Calculated properties

diamond cubic Si (#227), substitutional selenium impurity next to a substitutional germanium impurity, total magnetization (μB): 0 for q = +2, 1 for q = +1 by HISS (remark: this method missed its lab check) => double donor level (+1/+2) above Ev 0.82 eV, double donor level (+1/+2) below Ec 0.60 eV